* W4SeTe7 [Pm]: rev-vdW-DF2 cell volume per atom 24.9 Å³/atom
* SnTiO4 [P-421m], 2/2 superlattice: rigid-ion Morse (force field) incompressibility 220 GPa
* Mg6O4SeS [P-3m1], 1/1 superlattice: SevenNet-l3i5 (machine-learned potential) incompressibility 118 GPa
* Ti2Ta2Si3Ge [Pmmm], 1/1 superlattice: PET-MAD-S 1.6 (machine-learned potential) shear modulus (VRH average) 65.78 GPa, modulus of elasticity (Hill average) 171.2 GPa, highest zone-center phonon frequency of the computed cell 398.5 cm⁻¹